Ag1 Br2 I1 (space group #12), (100) slab, 14.7-Å-thick slab by LDA (VWN) (remark: doubtful: it includes the strain energy of another functional's geometry) => surface energy per unit area 0.2 J/m²
Nb-Rh-Al compound NbRh₂Al₃ (space group #123), (110) slab, 8.3-Å-thick slab by PET-OMat-S (machine-learned potential) => surface energy per unit area 1.7 J/m²
Ga2 In3 Se2 Te3 (space group #139), (100) slab, 4.2-Å-thick slab by DFT-HSE06 (remark: doubtful: it includes the strain energy of another functional's geometry) => surface energy per unit area 0.1 J/m²
F1 P1 Ra1 Zn1 (space group #129), (101) slab, 7.6-Å-thick slab by DFT-r2SCAN => surface energy per unit area 0.6 J/m²
Ni-Cu compound Ni₃Cu₂ (space group #166), (10-11) slab, 4.3-Å-thick slab by PET-OMat-S (machine-learned potential) => surface energy per unit area 2.1 J/m²
ScCu3Ga2 (space group P63/mmc), (10-10) surface, 10.7 Å film by MACE-MPA-0 (machine-learned potential) => surface energy per unit area 1.3 J/m²
Zr-Fe compound Zr₃Fe (space group #63), (100) slab, 6.5-Å-thick slab by DFT-r2SCAN (remark: doubtful: the cells may be in different spin or electronic states, so their differences needn't come from the stated change) => surface energy per unit area 1.8 J/m²
O1 S1 U1 (space group #129), (100) slab, 7.5-Å-thick slab by MACE-MPA-0 (machine-learned potential) => surface energy per unit area 0.9 J/m²
RuCrO₄ (ruthenium chromium oxide) (space group #65), (010) slab, 9.6-Å-thick slab by mBEEF (remark: doubtful: it includes the strain energy of another functional's geometry) => surface energy per unit area 0.8 J/m²
WAlO₄ (tungsten aluminum oxide) (space group #65), (100) slab, 6.3-Å-thick slab by DFT-r2SCAN => surface energy per unit area 1.9 J/m²
Nb8In (space group I4/mmm), (110) surface, 6.9 Å film by DFT-PBEsol => surface energy per unit area 2.7 J/m²
NbW2Mo (space group Fm-3m), (110) surface, 4.5 Å film by MACE-MPA-0 (machine-learned potential) => surface energy per unit area 2.8 J/m²
Sc-Ir-Zn compound Sc₅IrZn₄ (space group #123), (110) slab, 9.3-Å-thick slab by DFT-HSE06 (remark: doubtful: it includes the strain energy of another functional's geometry) => surface energy per unit area 1.5 J/m²
Cs₂SrMnBr₆ (cesium strontium manganese bromide) (space group #164), (10-10) slab, 13.3-Å-thick slab by DFT-HSE06 => surface energy per unit area 0.1 J/m²
tetragonal YSi₂, (110) slab, 11.1-Å-thick slab by DFT-PBEsol => surface energy per unit area 0.9 J/m²
AuIn8 (space group I4/mmm), (100) surface, 9.8 Å film by MS-B86bl (remark: doubtful: it includes the strain energy of another functional's geometry) => surface energy per unit area 0.3 J/m²
Pt-Ni compound PtNi₂ (space group #12), (010) slab, 5.5-Å-thick slab by PET-OMat-S (machine-learned potential) => surface energy per unit area 2.2 J/m²
In-Sn compound In₄Sn (space group #125), (001) slab, 13.1-Å-thick slab by DFT (LDA) (remark: doubtful: it includes the strain energy of another functional's geometry) => surface energy per unit area 0.6 J/m²
Ca-Y-Pt compound CaYPt₂ (space group #123), (110) slab, 4.9-Å-thick slab by r2SCAN+SOC => surface energy per unit area 1.0 J/m²
AgBSe2 (space group I-42d), (110) surface, 10.0 Å film by rev-vdW-DF2 (remark: doubtful: it includes the strain energy of another functional's geometry) => surface energy per unit area 0.3 J/m²
SrCo2Sb2 (space group I4/mmm), (101) surface, 8.0 Å film by DFT-PBEsol => surface energy per unit area 1.0 J/m²
Ba2TaAs3 (space group Cmcm), (100) surface, 6.4 Å film by PET-OMAD-S (machine-learned potential) => surface energy per unit area 0.6 J/m²
Cu2 Se3 Si1 (space group #36), (100) slab, 5.7-Å-thick slab by DFT-r2SCAN => surface energy per unit area 0.2 J/m²
MgPtO₃ (magnesium platinum oxide) (space group #161), (11-20) slab, 10.3-Å-thick slab by DFT-r2SCAN => surface energy per unit area 2.1 J/m²
Pt-Pd-Ni compound Pt₂Pd₂Ni₅ (space group #12), (100) slab, 10.4-Å-thick slab by DFT-HSE06 (remark: doubtful: it includes the strain energy of another functional's geometry) => surface energy per unit area 1.8 J/m²
AuCu2InSn4 (space group P-3m1), (11-20) surface, 10.8 Å film by DFT-HSE06 (remark: doubtful: it includes the strain energy of another functional's geometry) => surface energy per unit area 0.6 J/m²
Ti-Ta-Sn compound Ti₃TaSn₂ (space group #164), (10-10) slab, 4.0-Å-thick slab by DFT-PBEsol => surface energy per unit area 1.9 J/m²
As2 La3 S1 (space group #71), (010) slab, 9.0-Å-thick slab by DFT-r2SCAN => surface energy per unit area 0.7 J/m²
kotulskite (PdTe) (space group P63/mmc), (11-20) surface, 6.2 Å film by DFT-r2SCAN => surface energy per unit area 0.5 J/m²
B1 Co1 La1 N1 (space group #129), (100) slab, 9.2-Å-thick slab by DFT-PBEsol => surface energy per unit area 2.0 J/m²
C1 Cr1 N1 Zr1 (space group #160), (11-20) slab, 9.4-Å-thick slab by PET-OMat-S (machine-learned potential) (remark: not the ground state) => surface energy per unit area 2.2 J/m²
Zr₆Ti₁₂O (zirconium titanium oxide) (space group #166), (0001) slab, 9.6-Å-thick slab by HISS (remark: doubtful: it includes the strain energy of another functional's geometry) => surface energy per unit area 2.3 J/m²